First-principles data

Q: What does HSE06 give for the complex formed by Ta on the Zr site and Y on the Zr site in monoclinic ZrO<sub>2</sub> (remark: the host may rearrange around Y_Zr(+1))?
A: The binding energy (positive if they attract) (Fermi level at the host's own trapped hole's level) is -0.02 eV.

Q: What does PBE0 give for the complex formed by Mg on the Hf site and Li at an interstitial site in monoclinic HfO<sub>2</sub> (P2<sub>1</sub>/c) (remark: the host may rearrange around Mg_Hf–Li_i(+1))?
A: The binding energy (positive if they attract) (Mg_Hf(0) + Li_i(+1) → Mg_Hf–Li_i(+1)) is 0.58 eV.

Q: What does HSE06 give for the complex formed by C on the Si site and Na at an interstitial site in alpha-quartz SiO<sub>2</sub> (P3<sub>2</sub>21) (remark: C_Si–Na_i can rearrange into a lower defect)?
A: The binding energy (positive if they attract) (C_Si(+1) + Na_i(+1) → C_Si–Na_i(+2)) is -0.45 eV, the binding energy (positive if they attract) (C_Si(0) + Na_i(+1) → C_Si–Na_i(+1)) is 0.26 eV and the binding energy (positive if they attract) (C_Si(0) + Na_i(0) → C_Si–Na_i(0)) is 1.89 eV.